Simulation summary

crystal & symmetry & experimental value & functional & longitudinal wave speed cL in a polycrystal [km s⁻¹] & isotropic aggregate VS [km s⁻¹] & elastic-constant Debye temperature TD [K] \\
\hline
cubic TiCrMnAl & F-43m & - & MACE-MPA-0 (machine-learned potential) & 6.527 & 3.891 & 538.0 \\
tetragonal Hf4Ni4Al2SbAs & I-4 & - & DFT (PBEsol) & 5.109 & 2.921 & 375.7 \\
monoclinic InAl2GaBP5 & Cm & - & PET-OMat-S (machine-learned potential) & 6.410 & 3.586 & 437.5 \\
monoclinic BaSr2Mg3O6 & C2 & - & DFT (PBEsol) & 5.731 & 3.008 & 400.2 \\
lacunar spinel V4GeSe8 & F-43m & - & PET-OMat-S (machine-learned potential) & 3.792 & 1.923 & 233.6 \\
monoclinic MgCd3SeTe3 & Pm & - & DFT (PBEsol) & 3.384 & 1.618 & 170.0 \\
orthorhombic La2CuAuIn6 & Amm2 & - & DFT (PBEsol) & 3.603 & 1.810 & 209.4 \\
tetragonal Sc4As2PSe & P4/mmm & - & DFT (PBEsol) & 6.175 & 3.637 & 447.5 \\
tetragonal SrMg6AlIn & P4mm & - & DFT (PBEsol) & 4.865 & 2.714 & 309.2 \\
monoclinic Ga2Al3PSb2As2 & C2 & - & MACE-MPA-0 (machine-learned potential) & 4.968 & 2.701 & 306.1 \\
monoclinic Zr4Ir4SiGe3 & Pm & - & DFT (PBEsol) & 5.420 & 2.967 & 388.4 \\
RhPt2Zn & R-3m & - & DFT (PBEsol) & 4.712 & 2.341 & 322.9 \\
monoclinic Co2Ni3 & C2/m & - & DFT (r2SCAN) & 6.250 & 3.396 & 513.4 \\
Y4Ag4Se3STe4 & Pm & - & DFT (PBEsol) & 3.597 & 1.565 & 178.3 \\
triclinic Ga3AlP2SbAs & P1 & - & PET-OMat-S (machine-learned potential) & 5.113 & 2.980 & 342.9 \\
tetragonal W2IrRh3Al2 & I4mm & - & hybrid DFT (HSE06) & 6.042 & 3.481 & 479.9 \\
cubic Fr2RbLuF6 & Fm-3m & - & PET-MAD-S 1.6 (machine-learned potential) & 2.903 & 1.407 & 166.0 \\
MgAl2O4 spinel & Fd-3m & longitudinal speed of sound = 9700 m/s (spinel, average value), transverse speed of sound = 5.65 km/s (spinel), Debye temperature = 860 K & SG4 & 9.523 & 5.246 & 822.7 \\